r²SCAN gives Ti incorporated on the Al sublattice in zinc-blende aluminium phosphide [F-43m] (charge state +1) a shortest Ti–P distance around Ti (×4) of 2.39 Å and a radial force constant kr between Ti and each of its 4 nearest P neighbours of 8.1 eV/Å².